Simulation summary

monoclinic Ag2ZnPdF6 [P21/c, no. 14] | DFT-r2SCAN | VB1–VB2 splitting 0.00 eV
hexagonal CsHoS2 [P63/mmc, no. 194] | r2SCAN+rVV10 | VB1–VB2 splitting 0.00 eV
orthorhombic LiRhGeO4 [Imma, no. 74] | DFT-r2SCAN | VB1–VB2 splitting 0.00 eV
monoclinic Na2HgPdF8 [P2/m, no. 10] | DFT-r2SCAN | VB1–VB2 splitting 0.36 eV
Zr2CoIrBi2 [Pm] | DFT-r2SCAN | VB1–VB2 splitting 0.00 eV
BaCu2Te2Se6 [P-1] | r2SCAN+rVV10 | VB1–VB2 splitting 0.46 eV
triclinic Ca4HfN4 [P-1, no. 2] | DFT-r2SCAN | VB1–VB2 splitting 0.07 eV
monoclinic FrGaH3 [C2/m, no. 12] | DFT-r2SCAN | VB1–VB2 splitting 1.34 eV
triclinic C16H8F6O6S2 [P-1, no. 2] | r2SCAN+rVV10 | VB1–VB2 splitting 1.34 eV
monoclinic Sc4TiO4Se4 [C2/m, no. 12] | DFT-r2SCAN | VB1–VB2 splitting 0.09 eV
triclinic ICl2 [P1, no. 1] | r2SCAN+rVV10 | VB1–VB2 splitting 0.09 eV
orthorhombic Cu2TiS3 [Cmc21, no. 36] | DFT-r2SCAN | VB1–VB2 splitting 0.42 eV
LaSi3N5 [P212121] | DFT-r2SCAN | VB1–VB2 splitting 0.00 eV
Y3Ag4ScS8 [R-3m] | r2SCAN+rVV10 | VB1–VB2 splitting 0.00 eV
monoclinic C8H4N4S2 [P21/c, no. 14] | r2SCAN+rVV10 | VB1–VB2 splitting 0.01 eV
tetragonal RbLi2Cd2F7 [I4/mmm, no. 139] | DFT-r2SCAN | VB1–VB2 splitting 0.00 eV
triclinic C16H12BrN3S [P-1, no. 2] | r2SCAN+rVV10 | VB1–VB2 splitting 0.29 eV
monoclinic RbGa(SeO4)2 [C2/m, no. 12] | DFT-r2SCAN | VB1–VB2 splitting 0.09 eV
KPSe2S [Immm] | r2SCAN+rVV10 | VB1–VB2 splitting 0.20 eV
K3Y(AsO4)2 [P-3m1] | DFT-r2SCAN | VB1–VB2 splitting 0.00 eV
Cs4HfSe4 [I-42m] | r2SCAN+rVV10 | VB1–VB2 splitting 0.00 eV
monoclinic Sr3MgGe2O8 [C2/c, no. 15] | DFT-r2SCAN | VB1–VB2 splitting 0.00 eV
BaZn(TeO3)Cl2 [Pnma] | DFT-r2SCAN | VB1–VB2 splitting 0.00 eV
monoclinic FrAl2F7 [P2/m, no. 10] | DFT-r2SCAN | VB1–VB2 splitting 0.11 eV
orthorhombic BaAg2Te2 [Pnma, no. 62] | r2SCAN+rVV10 | VB1–VB2 splitting 0.15 eV
parakeldyshite (Na2ZrSi2O7) | DFT-r2SCAN | VB1–VB2 splitting 0.07 eV
ilmenite-type CuVO3 [R-3, no. 148] | DFT-r2SCAN | VB1–VB2 splitting 0.00 eV
monoclinic (NH4)2Ge7O15 [C2/c, no. 15] | DFT-r2SCAN | VB1–VB2 splitting 0.00 eV
monoclinic CsGaHP3O10 [P2/c, no. 13] | DFT-r2SCAN | VB1–VB2 splitting 0.05 eV
C4H8Br4O2Sn [Pbcn] | r2SCAN+rVV10 | VB1–VB2 splitting 0.00 eV
orthorhombic CsAgBr2 [Cmcm, no. 63] | r2SCAN+rVV10 | VB1–VB2 splitting 0.00 eV
rhombohedral RbSmO2 [R-3m, no. 166] | DFT-r2SCAN | VB1–VB2 splitting 0.00 eV